Computed values

At the r2SCAN level, the La–Y complex (La_{Hf}–Y_{Hf}) in HfZrO4 (Pc) (polar orthorhombic phase, Hf and Zr in alternate (001) planes, charge 0, atom: Y with 8 O at 2.10 to 2.60 Å, part of the defect) shows a ground-state q_Bader(Y) of 2.22 e.
At the r2SCAN level, an extra Y atom in amorphous W2C (relaxed from the largest voids, mean over sites) (remark: a learned potential made the glass) shows a Bader charge of Y at the transition state of the easiest hop of 1.57 e, an atomic volume of Y from Bader analysis, saddle point of the easiest hop of 12.9 Å3, a magnetic moment of Y at the saddle point of the lowest-barrier hop of 0 μ_B and a nearest-neighbor distance of Y at the saddle point of the lowest-barrier hop of 2.27 Å.
According to r2SCAN, an Y atom occupying a Nb lattice site in NbN (P-6m2) has an Y Bader charge of 1.66 e, a local magnetic moment on Y of 0.13 μ_B, a relaxation volume of 5.6 Å3, a nearest Y–N separation of 2.33 Å and a nearest Y–Nb separation of 2.89 Å.
According to r2SCAN, Y on Ta's site in Ta4N5 (I4/m) has an Y Bader charge of 1.86 e, a local magnetic moment on Y of 0 μ_B, a relaxation volume of 8.2 Å3 and a nearest Y–N separation of 2.22 Å.